Computed values

At the r²SCAN+rVV10 level, ordered PbTe0.8Se0.2 (I4/mmm) shows a volume of 33.2 Å³/atom.